- NiZnSnO4 (Imma): r²SCAN net spin moment 0.00 μB/atom
- WVS2Se2 (P3m1): DFT-LDA net spin moment 0.08 μB/atom
- LuFeB3P (Pbam): GGA-PBE net spin moment 0.00 μB/atom
- MnNi2Si (Fm-3m): GGA-PBEsol net spin moment 0.92 μB/atom
- MnFe2 (P-3m1): revTPSS net spin moment 1.78 μB/atom
- Ca3Co2TiO8 (P2_1): r²SCAN net spin moment 0.00 μB/atom
- SrMnSi2 (I4/mmm), external pressure of 4 GPa: GGA-PBE net spin moment 0.50 μB/atom
- CdMnSeTe (R3m): DFT-LDA (remark: not the ground state) net spin moment 1.24 μB/atom
- PrNi2Si2 (I4/mmm): r²SCAN+rVV10 net spin moment 0.43 μB/atom
- Mn2Sb2Te5 (P-3m1), spins alternating (10-11) planes: rev-vdW-DF2 net spin moment 0.00 μB/atom
- Ru2Ir2Co (R3m), +1.5% strain applied along the [0001] axis: GGA-PBEsol net spin moment 0.28 μB/atom
- Cu2MnSn (Cmcm): DFT-LDA net spin moment 0.92 μB/atom [observed: Cu2MnSn (Fm-3m): saturation moment per atom 1.02 μB (printed as average moment per Mn atom)]
- Rb4VSbO5 (Cm): r²SCAN net spin moment 0.00 μB/atom
- TaVO4 (Cmmm): GGA-PBE net spin moment 0.33 μB/atom
- iron(II) bromide, 2D sheet, isotropic in-plane strain of +1%: GGA-PBEsol net spin moment 1.33 μB/atom
- manganese niobate (P4_2/mnm), +1.6% strain applied along the [110] axis: LDA+U net spin moment 0.56 μB/atom